Simulation summary

| Formula | Symmetry | Method | Result |
|---|---|---|---|
| V5FeNi2 | P-4m2 | r²SCAN | density 7.24 g/cm³; energy above competing phases 42 meV/atom; cohesive energy 4.79 eV/atom; states at Fermi level 1.11 per eV per atom |
| hexagonal GaLuO3 | No. 185 | r²SCAN | shear modulus 87 GPa; Young's modulus 225 GPa |
| Mg13Ni4VO18 | P4/nmm | r2SCAN+U | volume 9 Å³ per atom |
| trigonal Al2BiO3F3 | No. 157 | r2SCAN+rVV10 | shear modulus 48 GPa; Young's modulus 119 GPa |